{"compound": "K2Li4PSb", "space_group": "Pmm2", "method": "HISS", "calculated minimum direct energy gap [eV]": 1.588, "harmonic mean of the directional hole effective masses [m_e]": 0.417, "Voigt–Reuss–Hill shear modulus [GPa]": 12.88, "Hill Young's modulus EH [GPa]": 32.01, "Poisson's ratio (Voigt–Reuss–Hill average)": 0.242, "aggregate compressional wave velocity VP [km/s]": 4.165}
{"compound": "alpha-tungsten hexachloride", "system": "under 8 GPa pressure", "method": "HSE06+D3", "calculated minimum direct energy gap [eV]": 2.139}
{"compound": "orthorhombic gallium(III) selenide", "expt.": "Ga2Se3 (α, sphalerite, F-43m): smallest direct gap = 2.1 eV", "method": "AM05", "calculated minimum direct energy gap [eV]": 0.603}
{"compound": "2H-gallium arsenide", "system": "shear strain of +4.5% between the [0001] and [112̄0] directions", "expt.": "unstrained GaAs (F-43m): band gap = 1.42 eV (298 K, direct)", "method": "mBJ", "calculated minimum direct energy gap [eV]": 1.371}
{"compound": "AsSeBr", "space_group": "R3m, rhombohedral", "system": "cell parameters taken from SbSeBr", "method": "DFT-LDA", "calculated minimum direct energy gap [eV]": 1.086}
{"compound": "orthorhombic cadmium stannate", "method": "optB88-vdW", "calculated minimum direct energy gap [eV]": 0.612}
{"compound": "K₂PtS₂", "space_group": "Cmc2₁, orthorhombic", "method": "PBE0-1/3+SOC", "calculated minimum direct energy gap [eV]": 4.271}
{"compound": "Na₄Be₄AsP₃", "space_group": "I4mm, tetragonal", "system": "under 3 GPa pressure", "method": "WC", "calculated minimum direct energy gap [eV]": 1.533}